First-principles data

Task: estimate the PBEsol result for GaN (wurtzite), La content 16.7% of cation sites ((0001) growth plane, 0% biaxial strain, disorder represented by a single quasi-random Ga$_{40}$La$_{8}$N$_{48}$ supercell) (remark: not checked against measurements).
Answer: lattice parameter a 3.316 Å and c-axis lattice parameter 5.328 Å

Task: estimate the r²SCAN+rVV10 result for perovskite SrTiO3 with 1 Sc for Ti and 1 F for O in 8 formula units (lowest arrangement found, stress-free, space group Cm, pseudocubic axes a ≤ b ≤ c) (remark: not checked against measurements).
Answer: lattice parameter a 3.917 Å, lattice constant b 3.917 Å, c-axis lattice constant 3.927 Å, formula unit volume V$_{fu}$ 60.24 Å^3, average inter-octahedral bond angle at the shared anions 169.5 deg and largest absolute difference between a cell angle and 90° 0.2 deg

Q: What does LDA give for Sr-site-substituted SrTiO$_{3}$ in the perovskite structure (3 Ba per 4 f.u.) (lowest arrangement found, (001) film at 0% biaxial strain, space group Pm, pseudocubic axes a ≤ b) (remark: not checked against measurements; for one orientation of the dopants)?
A: The lattice parameter a is 3.925 Å, the lattice constant b is 3.925 Å, the c-axis lattice constant is 3.923 Å, the formula unit volume V$_{fu}$ is 60.42 Å^3, the average inter-octahedral bond angle at the shared anions is 175.0 deg and the largest absolute difference between a cell angle and 90° is 0.1 deg.

Task: estimate the LDA result for Sr- and W-codoped o-ZrO$_{2}$ (Pca2₁), Sr at 3.12% and W at 3.12% of the cation sublattice (zero stress, one Zr$_{30}$SrWO$_{64}$ special quasirandom structure (SQS)) (remark: not checked against measurements).
Answer: lattice parameter a 5.222 Å, b 5.029 Å and c-axis lattice parameter 5.046 Å

Task: estimate the LDA result for polar orthorhombic (Pca21) ZrO2 with Ga on 6.25% of the cation sites and compensating vacancies on 1.56% of the O sites ((001) film at -2% biaxial strain, one quasi-random Zr30Ga2O63 cell) (remark: not checked against measurements).
Answer: lattice parameter a 5.093 Å, b 4.907 Å and c-axis lattice parameter 5.097 Å

Task: estimate the r2SCAN result for layered hexagonal (held flat) GaN with Sc on 50% of the cation sites (stress-free, one quasi-random Ga24Sc24N48 cell).
Answer: lattice parameter a 3.526 Å and c-axis lattice parameter 4.518 Å

Task: estimate the r2SCAN result for AlN (wurtzite), Sc content 16.7% of cation sites ((0001) growth plane, +1% biaxial strain, disorder represented by a single quasi-random Al$_{40}$Sc$_{8}$N$_{48}$ supercell) (remark: not checked against measurements).
Answer: lattice parameter a 3.215 Å and c-axis lattice parameter 4.963 Å

Q: What does LDA give for rock-salt Al$_{0.67}$Sc$_{0.33}$N with 6.25% Ge substitution and 2.08% compensating cation vacancies (both per cation site) (zero stress, one Al$_{28}$Sc$_{16}$Ge$_{3}$N$_{48}$ special quasirandom structure (SQS)) (remark: not checked against measurements)?
A: The lattice parameter a is 4.184 Å.